LAK on r2SCAN geometries run on amorphous In-Ga-Zn oxide (In:Ga:Zn = 1:3:2), Ga atom (bonded to 4 O; to 5 O without the defect; 3.67 Å from the defect) at an O vacancy (charge 0; the missing O was bonded to 1 In, 1 Ga and 1 Zn; nearest metals Zn at 1.5 Å, Ga at 1.6 Å, In at 2.5 Å, Ga at 3.1 Å and Ga at 3.1 Å) (remark: such values missed their lab check; a learned potential made the glass) finished: C_Q(⁷¹Ga) = -26.2 MHz
LAK on r2SCAN geometries run on underdense amorphous InGaZnO4 of density 5.24 g/cm³, Ga atom (bonded to 4 O; 3.71 Å from the defect) at an O vacancy holding one H (charge -1; as H on metal; the missing O was bonded to 2 Ga and 1 Zn; nearest metals Zn at 1.5 Å, Ga at 1.7 Å, Ga at 2.1 Å, In at 3.3 Å and In at 3.8 Å) (remark: such values missed their lab check; a learned potential made the glass; metals trap two of the electrons, and in HSE06 such forms are almost never as stable as charge +1) finished: C_Q(⁷¹Ga) = -12.8 MHz
DFT (r2SCAN) run on amorphous In-Ga-Zn-O (In:Ga:Zn = 4:1:1), Ga atom (bonded to 5 O at 1.88 to 2.07 Å), pristine structure from quench run 1 (remark: such values missed their lab check; a learned potential made the glass; the sign means little, as η is near 1) finished: C_Q(⁷¹Ga) = 8.6 MHz, η (EFG) = 0.99
DFT (r2SCAN) run on amorphous In-Ga-Zn-O (In:Ga:Zn = 1:1:2), Ga atom (bonded to 5 O; 2.29 Å from the defect) at interstitial H (charge -1; as a hydroxyl; nearest metals Ga at 2.3 Å, Zn at 2.4 Å, Zn at 2.5 Å, Zn at 2.5 Å and In at 3.1 Å) (remark: such values missed their lab check; a learned potential made the glass; it may ionize in a larger cell; metals trap two of the electrons, and in HSE06 such forms are almost never as stable as charge +1; the sign means little, as η is near 1) finished: C_Q(⁷¹Ga) = -14.4 MHz, η (EFG) = 0.98